Simulation summary

Calculations on Sn-119 Moessbauer spectrometry of tetragonal SnMgRb2Te4 in I-42m, no. 121 with r2SCAN+rVV10 yield an isomer shift against CaSnO3 or SnO2 (Sn) of 1.78 mm/s, a quadrupole splitting (Sn) of 0.13 mm/s, a field gradient Vzz (Sn) of -1.58 ×10²¹ V/m² and a field gradient's asymmetry (Sn) of 0.00.